According to HSE, KLa2Ga3Ge5As4O2 [P21/m] has a cell volume per atom of 23 Å³ per atom. At the r2SCAN+rVV10 level, GeRuSe(011) [Pmn21, orthorhombic] (remark: may be polar) shows an E_surf of 1.6 J/m2. According to r²SCAN, ordered Hf0.875Zr0.125O2(10-1) [P1, triclinic] has an E_surf of 1.4 J/m2. According to Boltzmann equation in PET-MAD, on a structure that the potential relaxed and DFT didn't, BaThTe3 [Cmcm, orthorhombic] (temperature: 300) has a MLIP-BTE fraction of phonon thermal conductivity arising from intermode tunneling at 300 K of 5.00 %, a MLIP-BTE ratio of four-phonon to total scattering for heat-conducting modes at T = 300 K of 12.0 %, a mean free path above which phonons carry half of the heat at 300 K (Boltzmann transport, machine-learned potential) of 14.9 nm, a phonon thermal conductivity along a at 300 K from the BTE with MLIP force constants of 2.39 W/(m K), a κ_lat along the b axis at 300 K from the phonon Boltzmann equation with a machine-learned potential of 0.92 W/(m K) and a lattice thermal conductivity κL in the c direction at 300 K from the phonon BTE with a machine learning interatomic potential of 1.96 W/(m K).